First-principles data

Compound; Space group; System; Theory; Remark; Result; expt.
PbBaO₃; Imma; neutral vacancy on the Pb sublattice (VPb), vs. pure elements, 30 atoms/cell; SevenNet-l3i5 (machine-learned potential); -; energy of formation 6.60 eV; -
ordered AuBr₀.₅Cl₀.₅; I4̄m2; -; LDA; -; formation energy per atom -0.22 eV atom⁻¹; -
Pb2TeSe; P4/mmm; -; PBE; -; "theoretical density 7.836 g/cc; nearest-neighbor distance averaged over all atoms 3.204 Å; average nearest-neighbor distance around Te (CN = 6) 3.204 Å; average nearest-neighbor distance around Se (CN = 6) 3.204 Å"; -
hcp Cu; P63/mmc; (0001) surface, 12.3 Å film; PBEsol; -; N(E) within ~0.2 eV of E_F 0.343 states/eV per atom; -
VSeO₄; P2₁/c; Cl atom occupying an O lattice site (Cl_O) (next to 1 Se and 1 V), 6.25% Cl substitution; PBE; -; "net spin magnetisation per cell 5 μB; largest atomic spin magnetic moment 1.529 μB"; -
ordered InSe₀.₅S₀.₅; P3̄m1; 2D slab, 2L; HSE06; -; electron affinity χ 4.30 eV; -
(0 1 0)-oriented NiCoB surface; Ima2; 7.4 Å thick layer; r²SCAN; -; "N(E) within ~0.2 eV of E_F 0.582 states/eV per atom; spin polarization around the Fermi energy -53.61 %; largest atomic spin magnetic moment 1.661 μB"; -
Si2CGe; Pm; neutral Ge vacancy (site 3 of 3), 24-atom cell; PBEsol; -; "average outward displacement of the defect's nearest neighbors -0.253 Å; greatest distance moved by any host atom 0.435 Å"; -
(1 0 0)-oriented Ni₂CaAs₂ surface; I4/mmm; 8.2 Å thick layer; PBE; -; "nearest-neighbor distance averaged over all atoms 2.447 Å; slab thickness d between the centres of the outermost atoms 6.678 Å; minimum distance between any two atoms 2.309 Å"; -
(112̄0)-oriented Zn₂HgCd₂S₅ surface; R3m; 6.1 Å thick layer; PBE; -; "nearest-neighbor distance averaged over all atoms 2.408 Å; slab thickness d between the centres of the outermost atoms 4.629 Å; minimum distance between any two atoms 2.275 Å"; -
CaI₂; Pnnm; -; HSE06@PBE; -; calculated energy band gap 4.73 eV; CaI2 (P-3m1): band gap = 6.0 eV
1T-PtSe₂; -; -; PBE+D3(BJ); -; N(E) within ~0.2 eV of E_F 0.249 states/eV per atom; -
PtO₂; P6₃mc; 2D slab, 1-layer-thick film; PBE+D3(BJ); -; E_vac − E_VBM 7.00 eV; -
(1 1 0)-oriented YCaAsS surface; P4/mmm; 5.7 Å thick layer; PBEsol; -; "nearest-neighbor distance averaged over all atoms 2.805 Å; slab thickness d between the centres of the outermost atoms 2.984 Å; minimum distance between any two atoms 2.784 Å"; -
(0 0 1)-oriented ordered Hf₀.₂Zr₀.₈N surface; I4/m; 4.5 Å thick layer; PBEsol; -; "nearest-neighbor distance averaged over all atoms 2.198 Å; slab thickness d between the centres of the outermost atoms 2.313 Å; minimum distance between any two atoms 2.134 Å"; -
NbTa₂C₃; P3̄m1; W atom occupying a Nb lattice site (WNb), substitution level 1/4; r²SCAN; -; "a-axis length 3.153 Å; unit-cell edge length c 7.721 Å; mean dopant–neighbour distance over the 6 closest atoms 2.222 Å; relative change in volume per atom -0.727 %"; -
ordered GaSe₀.₅S₀.₅; R3m; 2D slab, 3L; HSE06@PBE; -; calculated minimum direct band gap 2.008 eV; -
MgTlCl₃; P6₃/mmc; -; LDA; doubtful: it includes the strain energy of another functional's geometry; formation energy per atom -1.63 eV atom⁻¹; -
(1 1 1)-oriented AcH₂ surface; Fm3̄m; 10.1 Å thick layer; r²SCAN+rVV10; -; N(E) within ~0.2 eV of E_F 0.197 states/eV per atom; -
SiC4; R3m; N substituting for C (site 8 of 8), 1 in 32; LDA; doubtful; "net spin magnetisation per cell 0.087 μB; largest atomic spin magnetic moment 0.015 μB"; -
SnTiSe₄; C2/m; -; LDA; -; N(E) within ~0.2 eV of E_F 0.371 states/eV per atom; -
NbBiO₄; P2/c; -; PBE; -; calculated energy band gap 2.26 eV; NbBiO4 (phase not stated): band gap = 2.6 eV
ordered AlSe₀.₅S₀.₅; -; Cd atom occupying an Al lattice site (CdAl) (next to 1 Al and 3 S) in a sheet, 7.14% Cd substitution; RPBE; doubtful; electron affinity χ 5.44 eV; -
(112̄0)-oriented ordered Cd₀.₅Zn₀.₅S surface; P3m1; 3.9 Å thick layer; LDA; -; electron affinity χ 3.67 eV; -
AgInOSe; I212121; Hg substituting for In, 12.5% Hg; PBE; -; N(E) within ~0.4 eV of E_F 0.202 states/eV per atom; -
(1 1 0)-oriented Heusler SnMnNi₂ surface; -; 8.4 Å thick layer; LDA; -; net magnetic moment μ 1.05 μB/atom; -
Zn₁₇Lu₂; R3̄m; -; LAK; doubtful: it includes the strain energy of another functional's geometry; formation energy per atom -0.20 eV atom⁻¹; -
Ga5AlPN2As3; Pm; -; PET-MAD-S 1.6 (machine-learned potential); -; K_0 90 GPa; -
Rb2S; Pnma; (010) surface, 10.1 Å film; RPBE; -; electron affinity χ 1.30 eV; -
(1 1 0)-oriented Ga₂TaScAs₂ surface; F222; 4.4 Å thick layer; PBEsol; -; N(E) within ~0.2 eV of E_F 0.451 states/eV per atom; -
Zr₂HfSe₆; R3̄; -; r²SCAN+D3(BJ); -; "a-axis length 6.536 Å; unit-cell edge length c 18.55 Å; theoretical density 6.060 g/cc; nearest-neighbor distance averaged over all atoms 2.672 Å; mean spacing of neighbouring layers 6.183 Å"; -
Sn2GeSe6; P-31m; sheet, 1 layer; rev-vdW-DF2; -; electron affinity χ 5.65 eV; -